With optB88-vdW//rev-vdW-DF2, we obtain for removal of O from IrO(chd)* to leave Ir(chd)* on Ir(100), with O adsorbed on the surface (chd: 1,3-cyclohexadiene) (remark: this method puts whole depositions too far uphill) a reaction energy (each species adsorbed separately) of -0.23 eV. Calculations on ZrCl4* + SiCl3* → ZrCl3* + SiCl4* on Si-terminated ZrSi2(021), indexed in the c < a < b setting with rev-vdW-DF2 (remark: this method puts whole depositions too far uphill) yield a reaction energy (each species adsorbed separately) of 1.02 eV. With optB88-vdW//rev-vdW-DF2, we obtain for the reaction CH3OH* → CH2OH* + H* on Mo(321) precovered with 9.0 CO per nm² (1.11 nm² cell) (remark: not checked against measurements; the layer rearranges into a higher form than its reference, and a lower one may exist; the layer has a lower arrangement that the search missed; the search may have missed a lower arrangement of the layer) a reaction energy (each species adsorbed separately) of 0.39 eV. With r²SCAN+rVV10//rev-vdW-DF2, we obtain for the reaction Si3H8* → SiH3SiH2* + SiH3* on Ni/Si-terminated NiSi(111) precovered with 1.9 (EtCp) per nm² (1.54 nm² cell) (remark: not checked against measurements) a reaction energy (each species adsorbed separately) of -1.42 eV. Calculations on CH3CH2I* → C2H5* + I* on Rh(111) precovered with 6.0 Cl/nm² (lateral cell area: 1.01 nm²) with r²SCAN+rVV10//rev-vdW-DF2 (remark: not checked against measurements; the slab's lower magnetic state isn't used) yield a reaction energy (each species adsorbed separately) of -0.84 eV. Calculations on the reaction Si-H* + SiH2(NMe2)2 → Si-SiH2(NMe2)* + HNMe2 (ligand exchange on a hydrogen-ended surface) on H-terminated Si(100)-(2×1) with one H per dimer atom (lateral cell size 1.18 nm²) with rev-vdW-DF2//r²SCAN+rVV10 (remark: not checked against measurements; the by-product is still bonded) yield a reaction energy (from the separated reactants to the adsorbed products, before desorption) of 0.32 eV. With RPBE//rev-vdW-DF2, we obtain for C2H5(ads) → CH3CH(ads) + H(ads) on C54-TiSi2(131) (Si/Ti termination, a < b < c) (remark: not checked against measurements) a reaction energy (each species adsorbed separately) of 0.14 eV. Calculations on dissociation of adsorbed SiBrCH3 into adsorbed CH3 and SiBr on the (110) surface of tetragonal MoSi2, Mo/Si-terminated with rev-vdW-DF2 (remark: not checked against measurements) yield a reaction energy (each species adsorbed separately) of 0.30 eV. With RPBE//r²SCAN+rVV10, we obtain for the reaction O-H* + O-Sn(OH)3* → (O)2Sn(OH)2* + H2O (condensation; following O-H* + SnCl4 → O-SnCl3* + HCl and then O-SnCl3* + H2O → O-SnCl2(OH)* + HCl and then O-SnCl2(OH)* + H2O → O-SnCl(OH)2* + HCl and then O-SnCl(OH)2* + H2O → O-Sn(OH)3* + HCl; the grafted Sn is bonded to one O and one OH of the surface) on hydroxylated rutile SnO2(110), with 4.7 terminal OH and 4.7 bridging OH per nm² (1.29 nm² cell) (remark: not checked against measurements; sensitive to the slab's thickness) a reaction energy (to the separated products) of 0.58 eV, a reaction energy (to the separated products, at the best site found) of 0.40 eV, a reaction energy (to the adsorbed products, before desorption) of 0.00 eV and a desorption energy of the gaseous product of 0.58 eV. Calculations on the reaction Si-O + H2S → Si-SH + H-O of one molecule with one Si-O bond in H-containing amorphous SiOCN (11 at.% H, simulated as Si40O40N18C10H14) (one typical bond, r = 1.62 Å, θ(Si–O–Si) = 120°, nearest neighbors of attacked Si: 3 O and 1 N, of leaving O: 2 Si) with rev-vdW-DF2 on r²SCAN+rVV10 geometries (remark: the same calculation in r2SCAN+rVV10 missed its lab check on reaction energies; the glass is a bond-switching model; the attacked bond doesn't fully break) yield a reaction energy (from the free gas and the empty glass, negative if favourable) of 1.83 eV. With RPBE//rev-vdW-DF2, we obtain for H loss from SiHCl3* to give SiCl3* and H* on the Si-terminated (110) facet of Mo3Si already carrying 14.8 F adatoms per nm² (lateral cell area: 1.35 nm²) (remark: not checked against measurements; the surface itself rearranges; the layer rearranges into a lower form than its reference; the layer rearranges into a higher form than its reference, and a lower one may exist; the layer has a lower arrangement that the search missed; may include a further rebuilding of the surface) a reaction energy (each species adsorbed separately) of 1.27 eV. Calculations on the reaction SiH2I2* → SiHI2* + H* on Si-terminated NiSi2(111) precovered with 15.6 Ni per nm² (1.15 nm² cell) with RPBE//rev-vdW-DF2 (remark: not checked against measurements; an adsorbed state may be short-lived; it may split as it lands) yield a reaction energy (each species adsorbed separately) of -0.07 eV. With RPBE//r²SCAN+rVV10, we obtain for the reaction GeH3SiH3(g) + H* → GeH3* + SiH4(g) (exchange with a surface group; the two bonds swap partners) at a surface Sn atom next to Ge on H/Ge(001)-(2×1) (lateral cell area of 2.56 nm²) (remark: not checked against measurements; the path's product lies well above the lowest) a reaction energy (from the separated reactants to the separated products) of 0.62 eV, a reaction energy (from the separated reactants to the adsorbed products, before desorption) of 0.79 eV and a desorption energy of the gaseous product of -0.17 eV. Calculations on the reaction SiH3* + H* → SiH4(g) (recombinative desorption) at an adatom and the nearest rest atom (N-SiH3 and Al-H) on N-adatom-decorated AlN(0001)-(2×2) covered with H apart from the reacting site (lateral cell area of 1.00 nm²) with HSE06-D3(BJ)//r²SCAN+rVV10 (remark: not checked against measurements) yield a reaction energy (to the separated products) of 3.60 eV, a reaction energy (to the adsorbed products, before desorption) of 2.90 eV and a desorption energy of the gaseous product of 0.69 eV. With rev-vdW-DF2 on r²SCAN+rVV10 geometries, we obtain for the reaction Ge-Ge + CH3OH → Ge-OCH3 + H-Ge of one molecule with one Ge-Ge bond in GeSe (amorphous) (at one 2.55 Å Ge–Ge bond selected for a low-lying TS, attacked centre linked to 1 Se and 3 Ge, leaving centre to 3 Se and 1 Ge with its back bonds at 110°, 110° and 127° to that bond) (remark: the same calculation in r2SCAN+rVV10 missed its lab check on reaction energies; a learned potential made the glass; other bonds change too) a reaction energy (from the free gas and the empty glass, negative if favourable) of 0.89 eV. With rev-vdW-DF2, we obtain for the reaction Ni(cyclo[CCHCHCHCH])(CH2CHCH2)* → Ni(CH2CHCH2)* + cyclo[CCHCHCHCH]* on Al-terminated NiAl(100) (remark: this method puts whole depositions too far uphill; an adsorbate's ring lies on the surface, and has nearly left its metal) a reaction energy (each species adsorbed separately) of -0.47 eV. With RPBE//rev-vdW-DF2, we obtain for the reaction Ni(iPr-dad)2* → Ni(CH3CH(CH3)NCHCHNC(CH3)CH3)(iPr-dad)* + H* on Ni(111) (iPr-dad: 1,4-diisopropyl-1,4-diazabutadiene) (remark: this method puts whole depositions too far uphill; close to its periodic image, so may depend on the cell's size) a reaction energy (each species adsorbed separately) of -0.58 eV. With r²SCAN+rVV10//rev-vdW-DF2, we obtain for the reaction H2* + Cl* → HCl* + H* on Al-terminated Ni2Al3(10-11) (remark: not checked against measurements) a reaction energy (each species adsorbed separately) of 1.46 eV. With ωB97M-V//r²SCAN+rVV10, we obtain for the etch step (*O)SiF3 + HF(g) + NH3(g) → *OH + NH3(g) + SiF4(g) (HF breaking the last Si-O back bond, with NH3 as the proton's relay; once the site has reacted with 2 HF) on a-SiO2 with 4.1 OH/nm² (1.45 nm² cell, Si site starting with 1.57, 1.57 and 1.57 Å bonds to F and one 1.59 Å bond to O) (remark: not checked against measurements; a structure isn't fully relaxed; one patch of a glass that a learned potential made; one site of one small amorphous model; the surface is metastable, as it has a lower form) a reaction energy (from the separated reactants to the separated products) of 0.00 eV, a reaction energy (from the separated reactants to the separated products, at the best site found) of -0.11 eV and a reaction energy (from the separated reactants to the adsorbed products, before desorption) of -0.93 eV. Calculations on the reaction HiPr-amd* → iPr-amd* + H* on Al/Cu-terminated θ-CuAl2(101) (HiPr-amd: N,N'-diisopropylacetamidine, iPr-amd: N,N'-diisopropylacetamidinate) with rev-vdW-DF2 (remark: not checked against measurements) yield a reaction energy (each species adsorbed separately) of -0.39 eV. With rev-vdW-DF2//r²SCAN+rVV10, we obtain for the etch step (*Cl)(*SbCl)GaCl2 → the surface without it + GaCl3(g) (GaCl3 leaving; once the site has reacted with 3 Cl2) on GaSb (110) surface, no adsorbates (A = 1.58 nm² per surface cell) (remark: not checked against measurements; other bonds change too) a reaction energy (to the separated products) of 0.29 eV and a desorption energy of the gaseous product of 1.40 eV. Calculations on CH3N(CH)CH(ads) → CH3NCH(ads) + CH(ads) on mixed-terminated (Al/Ru) RuAl(110) with rev-vdW-DF2 (remark: not checked against measurements) yield a reaction energy (each species adsorbed separately) of -1.19 eV. Calculations on the reaction Ta(N(CH3)2)5(NH)* + H* → Ta(N(CH3)2)4(NH)* + HN(CH3)2* on N-terminated ε-TaN(10-11) with RPBE//rev-vdW-DF2 (remark: this method puts whole depositions too far uphill) yield a reaction energy (each species adsorbed separately) of -2.30 eV. Calculations on the reaction Si2H5* → SiH2* + SiH3* (decomposition of an adsorbed fragment; the group's SiH3 moves to a surface Ge atom that is three or more bonds from its site, and its Si atom bonds to a surface Ge atom that is two bonds from its site) at the two atoms of one dimer (Ge-Si2H5 and Ge-H) on otherwise bare Ge(001)-(2×1) (lateral cell area of 2.56 nm²) with r²SCAN+rVV10 (remark: not checked against measurements; a state with two lone dangling bonds may have a lower, spin-polarized form; other bonds change too; the reference surface relaxed to a lower form) yield a reaction energy of 0.12 eV.